Formula & Symmetry & Method & Formation energy [eV per atom] \\
\hline
BaPt2SnAs & P21/m & r2SCAN & -0.88 \\
Na3Ca2NbSe6 & C2/m & r2SCAN+rVV10 & -1.52 \\
orthorhombic Ca$_{3}$ZnAl$_{4}$O$_{10}$ & Pca2$_{1}$ & r2SCAN & -3.13 \\
monoclinic Li$_{3}$USn$_{2}$Se$_{6}$ & C2/m & r2SCAN & -1.09 \\
Zr5Ru6Ga & Immm & r2SCAN & -0.70 \\
tetragonal Ba$_{2}$La$_{4}$Sb$_{3}$O$_{2}$ & I4/mmm & r2SCAN+rVV10 & -2.00 \\
Ca2BiPdO6 & P21/c & r2SCAN & -1.81 \\
monoclinic CdNpVO$_{6}$ & C2/c & r2SCAN+U & -2.45 \\